DFT results

Calculations on an isolated system of one neutral rubidium atom and one neutral silver atom (lowest electronic state found, positive if the Ag end is positive) with scalar-relativistic r²SCAN yield a dipole moment (1.3 Å apart) of -5.16 D, a dipole moment (1.4 Å apart) of -5.52 D, a dipole moment (1.5 Å apart) of -5.76 D, a dipole moment (1.6 Å apart) of -5.93 D, a dipole moment (1.8 Å apart) of -6.15 D and a dipole moment (2 Å apart) of -6.40 D.

Calculations on the breaking of the Si-Ge bond in a cluster model of SiGe, SiF3-GeH3, on reaction with F⁻ in the aqueous phase (3 further explicit waters, etchant at 1 mol/L, an alternative to the lowest path found, associative path) with ωB97M-V/SMD//B3LYP-D4 (remark: this method missed its lab check; rough, as a constrained structure stands in for a saddle; ωB97M-V's barriers for Ge and SiGe are far above those from measured etch rates) yield a Gibbs energy barrier at 25 °C (largest rise from the reactants or any minimum reached first) of 58.4 kJ/mol.